DFT results

Compound & Symmetry & System & Functional & Remark & Result \\
\hline
LaTiRh$_{2}$Zn & I-4m2 & - & SevenNet-l3i5 (machine-learned potential) & without LO-TO splitting & highest zone-center phonon 223 cm⁻¹ \\
orthorhombic cesium lead bromide & - & uniaxially strained by +1.6% along [001] & DFT-PBEsol & - & lowest optical phonon at the zone centre (negative if imaginary) 18.02 cm⁻¹; mean electronic relative permittivity 4.058; long-wavelength refractive index (mean over directions) 2.014 \\
Sn5HgSe6 & C2/m & - & PET-MAD-S 1.6 (machine-learned potential) & - & formation energy -0.37 eV per atom \\
ZrTiAs & I4/mmm & 5 GPa & r²SCAN+SOC & - & density of states within about 0.2 eV of the Fermi level 0.473 states/eV per atom \\
CsVBr$_{6}$ & C2/m & - & vdW-DF-cx & doubtful: it includes the strain energy of another functional's geometry & formation energy -1.19 eV per atom \\
AuAsS$_{2}$ & Pm & lattice parameters set to AuPS$_{2}$ values & HSE06+D3 & - & calculated smallest direct gap 1.474 eV \\
Sn4SSeTe2 & R3m & on the lattice of Pb4SSeTe2 & DFT-PBEsol & - & calculated smallest direct gap 0.217 eV \\
Na$_{4}$AgI$_{5}$ & Immm & - & DFT-PBEsol & - & lowest optical phonon at the zone centre (negative if imaginary) -25.73 cm⁻¹; mean electronic relative permittivity 4.128; long-wavelength refractive index (mean over directions) 2.032 \\
La3TeS2 & P-3m1 & - & DFT-HSE06 & - & density of states within about 0.2 eV of the Fermi level 0.464 states/eV per atom; shear modulus (Hill average) 37.04 GPa; Young's modulus (Hill average) 95.43 GPa; elastic constant C11 122.7 GPa; elastic constant C12 41.72 GPa; elastic constant C13 60.60 GPa \\
Cu$_{2}$InGaO$_{4}$ & Pmma & - & DFT-r2SCAN & without LO-TO splitting & highest zone-center phonon 741 cm⁻¹ \\
TiGaSi & Cmcm & - & DFT-HSE06 & - & calculated band gap 0.00 eV \\
CdGa$_{4}$P$_{4}$S & R3m & - & DFT (LDA) & - & electron effective mass 0.09 electron masses \\
cubic perovskite CsYbCl$_{3}$ & - & - & PBEsol+SOC & without LO-TO splitting & highest zone-center phonon 238 cm⁻¹ \\
CdAlSbSe & R3m & -3% (0001) biaxial strain & DFT-r2SCAN & - & calculated band gap 0.78 eV \\
CaCd$_{3}$O$_{4}$ & Pmmm & - & HSEsol & doubtful & hole mass (harmonic mean over directions) 0.698 m_e \\
CuHgInTe$_{2}$S & P1 & - & MACE-MPA-0 (machine-learned potential) & - & transverse speed of sound in a polycrystal 1.566 km/s; elastic Debye temperature 168.3 K \\
TaRuNiAl & F-43m & - & HISS & - & mean Fermi velocity 4.974 10⁵ m/s; elastic constant C11 196.7 GPa; elastic constant C12 265.2 GPa; elastic constant C44 119.8 GPa \\
Sr$_{4}$SnP & P4/mmm & - & PET-MAD-S 1.6 (machine-learned potential) & - & shear modulus (Hill average) 12.36 GPa; Young's modulus (Hill average) 32.58 GPa; elastic constant C11 49.45 GPa; elastic constant C12 28.28 GPa; elastic constant C13 13.37 GPa; elastic constant C33 59.74 GPa \\
BaAu$_{2}$Ni & R-3m & - & MS-B86bl & - & calculated band gap 0.00 eV \\
Mg$_{2}$RuGa$_{3}$ & R-3m & -3% (0001) biaxial strain & DFT-r2SCAN & - & lattice constant a 5.078 Å; lattice constant c 12.63 Å; density 6.337 g/cm³; mean distance to the nearest neighbour 2.676 Å; shortest distance from Ga to its first shell of neighbours 2.539 Å; longest distance from Ga to its first shell of neighbours 3.036 Å \\
CsGeSbI$_{6}$ & P312 & 2 GPa & DFT-HSE06 & - & calculated band gap 2.77 eV \\
Pb$_{2}$SnSe$_{3}$ & Pmmn & - & DFT-PBEsol & - & highest zone-centre vibration of the computed cell 154.4 cm⁻¹ \\
In4SbP3 & P-43m & - & DFT-PBEsol & - & shear modulus (Hill average) 26.96 GPa; Young's modulus (Hill average) 70.08 GPa; highest zone-centre vibration of the computed cell 296.4 cm⁻¹; energy of mixing from InP and InSb in the F-43m structure 41.34 meV/atom; Poisson's ratio (Hill average) 0.299; Vickers hardness (empirical estimate) 4.071 GPa \\
CsRb2TlCl6 & R3 & - & HISS & - & volume 37.2 Å³ per atom \\